DFT results

With r²SCAN+rVV10, we obtain for the band of the bend of SiH bonded to three Si (2 modes per cell) at the reacting site after the step Si-H* + HfBr4 → Si-HfBr3* + HBr on H/Si(100)-(2×1) at 1 ML coverage (one H on each dimerized Si) (in-plane cell area of 1.2 nm²) (remark: not checked against measurements; this method's intensities are noisy on Si and Ge, and weak ones by twofold or more; the product may have lower forms) an infrared intensity (per cell, field normal to the surface) of 0.3 km/mol.
With PBEsol, we obtain for the band of the twist of NH2 bonded to Hf and N (mixed with the rock of NH2 bonded to Hf and N; bend of NH bonded to Hf and N; one mode per cell) at the reacting site after the step O-HfCl3* + N2H4 → O-HfCl2(NHNH2)* + HCl (earlier: HfCl4 binds at O-H and loses Cl as HCl) on α-cristobalite SiO2(101) with 4.9 single silanols per nm² (1.6 nm² cell) (remark: not checked against measurements; the product may have lower forms) an infrared intensity (per cell, field normal to the surface) of 5.4 km/mol.
Calculations on the band of the bend of OH bonded to two Al (the 3rd highest in wavenumber of 3 such; one mode per cell) at the reacting site before the step O-H* + SiMe3(NMe2) → O-SiMe3* + HNMe2 on hydroxylated α-Al2O3(0001) (15.3 bridging OH/nm²) (in-plane cell area of 1.4 nm²) with PBEsol (remark: not checked against measurements; less sure, as it couples to atoms that were held) yield an infrared intensity (per cell, field normal to the surface) of 7.6 km/mol.
With PBEsol, we obtain for the band of the wag of NH2 bonded to two Si (one mode per cell) at the reacting site before the step N-MoF5* + NH3 → N-MoF4(NH2)* + HF (earlier: MoF6 binds at N-H and loses F as HF; one surface proton had also moved) on β-Si3N4(0001) covered with NH2 (6.0 nm⁻²) and NH (6.0 nm⁻²) (in-plane cell area of 1.5 nm²) (remark: not checked against measurements) an infrared intensity (per cell, field normal to the surface) of 9.3 km/mol.